ordered Mg₀.₃₇₅Zn₀.₆₂₅S [P3m1], neutral interstitial sulfur (Sᵢ), simulation box of 48 atoms by r2SCAN+rVV10 => computed largest gap near E_F 2.026 eV, computed E_LUMO − E_HOMO 2.026 eV
As2Se3 [C2/m], Mn substituting for As (6-fold site), 1 in 12 by r2SCAN+rVV10 => computed largest gap near E_F 0.303 eV, computed E_LUMO − E_HOMO 0.132 eV; vs observed: undoped As2Se3 (amorphous): optical gap 1.76 eV (298 K, Tauc gap)
BaCa₂P₂ [P3̄m1], neutral vacant phosphorus site (Va(P)), simulation box of 45 atoms by LDA => computed largest gap near E_F 0.755 eV, computed E_LUMO − E_HOMO 0.000 eV
La2SiO5 [P21/c], Nb substituting for Si, 1 in 4 by DSH (remark: doubtful) => computed largest gap near E_F 3.309 eV; vs observed: La2SiO5 (P21/c): optical gap 4.94 eV (undoped, indirect Tauc plot, diffuse reflectance)